{"formula": "Ag(111) (clean surface)", "case": "ordered monolayer of the sulfonic acid C4H10O3S (R-SO3H → RSO3* + ½ H2, R = butyl), molecular coverage 3.97 nm⁻², 2 per periodic cell", "xc": "rev-vdW-DF2", "remark": "this kind of calculation missed its lab check", "height of the monolayer's topmost atom above that of the uncoated surface, excluding hydrogen atoms [Å]": 6.8}
{"formula": "amorphous In-Ga-Zn oxide (In:Ga:Zn = 1:3:6)", "case": "Zn atom (neighbours O at 1.91, 1.93, 2.07 and 2.11 Å; nearest metal Zn at 2.88 Å; 6.22 Å from the defect) at an O vacancy holding one H (charge 0; as H on metal; the missing O was bonded to 1 In, 1 Ga and 2 Zn; nearest metals Ga at 1.9 Å, Zn at 2.0 Å, Zn at 2.3 Å, In at 2.8 Å and Ga at 3.6 Å)", "xc": "HSE06 on r2SCAN geometries", "remark": "not checked against measurements; a learned potential made the glass; it may ionize in a larger cell; the isotropic part lacks core polarization; this form is never the stable one in HSE06", "zinc-67 isotropic hyperfine constant [MHz]": 26.8, "⁶⁷Zn HFC tensor principal value of least magnitude [MHz]": 25.0, "⁶⁷Zn hyperfine coupling Ayy (intermediate-magnitude principal value) [MHz]": 25.6, "zinc-67 principal hyperfine parameter A of largest magnitude [MHz]": 29.7}
{"formula": "clean Ge(001)-(2×1) apart from the reaction site", "case": "reaction CH3* → CH2* + H* (decomposition of an adsorbed fragment; the group's H moves to a surface Ge atom that is bonded to its site, and its C atom bonds to a surface Ge atom that is bonded to its site) at neighbouring atoms of two dimers in one row (Ge-CH3 and Ge-H), surface cell area 2.56 nm²", "xc": "r2SCAN+rVV10", "remark": "this method missed its lab check on barriers", "Ea [eV]": 1.87, "reverse reaction barrier [eV]": 1.33}
{"formula": "isolated slab with 8 metal-atom layers built from bulk ferroelectric Pca21 Hf0.5Zr0.5O2 in the (101) orientation", "case": "polar c axis, alternating Hf and Zr planes, under -3% biaxial strain, clean surfaces", "xc": "r2SCAN+rVV10", "remark": "this method missed its lab check; it may have no barrier to the lower form; only metastable", "relative change in interlayer spacing from the bulk value for cation layers 7 and 8 (layer 1 at the positive face of the polarisation) [%]": -7.6}
{"formula": "aqueous-phase Ge–O bond scission by F⁻ in the Ge(OH)3-OSiH3 model cluster for the oxide of SiGe", "case": "microsolvated with 1 extra H2O, 1 mol·L⁻¹ etchant, associative (via adduct)", "xc": "ωB97M-V/SMD//B3LYP-D4", "remark": "this method missed its lab check; with so few waters the barrier may be far off", "in vacuo electronic energy contribution to the free energy of activation at 25 °C [kJ mol⁻¹]": 24.8, "continuum solvation component of the Gibbs free energy barrier at 25 °C [kJ mol⁻¹]": 35.4, "ZPE contribution to ΔG‡ at 25 °C [kJ mol⁻¹]": -1.3, "thermal correction to ΔH‡ at 25 °C (ZPE not included) [kJ mol⁻¹]": -3.7, "−TΔ‡S (25 °C) [kJ mol⁻¹]": 5.9}
{"formula": "polar o-HfO2 with 6.25% of the cations replaced by La and 1.56% of the O sites left vacant as compensation", "case": "-3% biaxial strain relative to the polar phase's (001) plane, lowest-energy orientation for this phase, one Hf30La2O63 SQS cell", "xc": "r2SCAN", "remark": "not checked against measurements", "energy relative to the polar orthorhombic Pca2_1 film [meV per formula unit]": -56.8}
{"formula": "4H-SiC", "sg": "P63mc", "case": "Zn on Si's site, on the hexagonal site of Si, net spin 1 μB at charge -1 and 0 μB at charge -2", "xc": "HSE06", "transition level ε(-/2-) measured from the VBM [eV]": 1.25, "transition level ε(-/2-) measured down from the CBM [eV]": 1.89}
{"formula": "elemental silicon (Si)", "case": "Cl_i, charge 0, spin 1/2, about C2 symmetry, nucleus: Cl with 2 Si at 2.17 Å, part of the defect, 2.17 Å from the atom with the most spin", "xc": "PBEsol on HSE06 geometries", "remark": "the cell is far too small for this state; sensitive to the k-mesh; the isotropic part lacks core polarization; in a test radical the isotropic part was over 25% off the all-electron value", "³⁵Cl isotropic hyperfine coupling constant [MHz]": 28.1, "A_aniso(³⁵Cl) (A∥ = A_iso + 2A_aniso) [MHz]": -0.50}
{"formula": "Al2O3-covered, arsenic-terminated In0.5Ga0.5As(001)", "case": "added O atom (bonded to 1 Al at 1.72 Å and 1 Ga at 1.81 Å with an angle of 137°; 0.7 Å into the In0.5Ga0.5As from the interface) at an As dangling bond (backed by one Al, one Ga and one In) with O in place of the As (charge 0; 0.7 Å into the In0.5Ga0.5As from the interface) in a stack", "xc": "HSE06 ΔSCF", "remark": "atoms' shifts narrowly missed their lab check; one small model of the interface; the alloy is an ordered stand-in; includes this model's interface dipole", "O 1s core-level shift with respect to the mean binding energy in the interior of a-Al2O3 without the defect [eV]": -2.64}
{"formula": "the reaction Si(CH3)3(OC(CH3)(CHC(CH3)(O)))* → acac* + Si(CH3)3* on Pt(111)", "case": "acac: acetylacetonate", "xc": "harmonic transition-state theory on RPBE//rev-vdW-DF2", "remark": "the reactant is unbound in this method, so this means little", "decadic logarithm of the forward rate coefficient in s⁻¹ at 200 °C": -6.4, "decadic logarithm of the forward rate coefficient in s⁻¹ at 300 °C": -3.3, "decadic logarithm of the forward rate coefficient in s⁻¹ at 400 °C": -1.1}
{"formula": "(101) surface of α-cristobalite SiO2 with 4.9 Q³ silanols/nm²", "case": "band of the La-O stretch of OH bonded to La (one mode per cell) at the reacting site after the step La-O-H* + HfCl4 → La-O-HfCl3* + HCl (earlier: LaCp3 binds at O-H and loses Cp as CpH, then H2O replaces the grafted group's Cp with OH, releasing CpH (twice)), 1.6 nm² supercell", "xc": "r2SCAN+rVV10", "remark": "the product may have lower forms", "average interatomic distance in the bonds that stretch [Å]": 2.238, "longitudinal Cartesian force constant between the bonded atoms [eV/Å²]": 8.7}
{"formula": "bare monoclinic WO3(001)", "case": "etch step *OH + *OH → *O + H2O(g) (H2O forming from OH and a neighbouring OH; once the site has reacted with 2 HF), 1.08 nm² cell", "xc": "HSE06-D3(BJ)//r2SCAN+rVV10", "remark": "not checked against measurements; other bonds change too; the initial surface may have a lower form", "reaction energy to the separated products, at the best site found [eV]": 0.37}